Formula; Case; Method; Remark; Oxygen-17 quadrupolar coupling C_Q [MHz]; Quadrupolar asymmetry parameter ηQ
underdense amorphous InGaZnO4 of density 5.53 g/cm³; "O atom (bonded to 2 In and 1 Ga; 3.05 Å from the defect) at interstitial H (charge -1; as a hydroxyl; nearest metals Ga at 2.6 Å, Ga at 2.7 Å, Zn at 2.8 Å, In at 2.9 Å and In at 3.0 Å)"; DFT (r2SCAN); "such values missed their lab check; a learned potential made the glass; metals trap two of the electrons, and in HSE06 such forms are almost never as stable as charge +1; includes a lasting rearrangement of the glass"; 4.85; 0.22